Crystal  Case  Method  Remark  Oxygen-17 quadrupolar coupling C_Q [MHz]
amorphous InGaZnO4 (cooled at 270 K/ps)  O atom (bonded to 1 In, 1 Ga and 1 Zn; 3.16 Å from the defect) at interstitial H (charge -1; as H on metal; nearest metals Zn at 1.6 Å, Ga at 2.4 Å, Ga at 2.6 Å, Zn at 3.3 Å and Zn at 3.4 Å)  LAK on r²SCAN geometries  such values missed their lab check; a learned potential made the glass; usually not the lowest form at this charge; includes a lasting rearrangement of the glass  4.74